Calculated properties

B2 RuNb [Pm-3m] | r²SCAN | density of electronic states g(E) within roughly 0.2 eV on either side of the Fermi level: 1.497 states/eV per atom | ⟨vF⟩: 3.241 10⁵ m/s
Hg2SbCl [R3m], at the lattice parameters of Hg2BiCl | GGA-PBE | mean nearest-neighbour distance: 2.858 Å | ⟨d⟩ from the Sb site to its 4 NNs: 2.840 Å